First-principles data

In6P5As (Cm) was studied in r2SCAN, where its mean distance from the In site to its 4 nearest neighbours equals 2.571 Å. In2PAs (P-4m2) (+1.5% biaxial strain in the (001) plane) was studied in LDA, where its lowest optical phonon at the zone centre (negative if imaginary) equals 57.88 cm⁻¹.